First-principles data

* InGaSeTe [P1]: HSE06+D3 calculated VBM–CBM gap 1.0 eV
* CoNiCd2 [P4/mmm]: HSE06 hybrid DFT calculated VBM–CBM gap 0.0 eV
* ScTiCuGa [P4mm]: HSE12 calculated VBM–CBM gap 0.0 eV
* GaBr2I [C2/m]: TASK calculated VBM–CBM gap 2.3 eV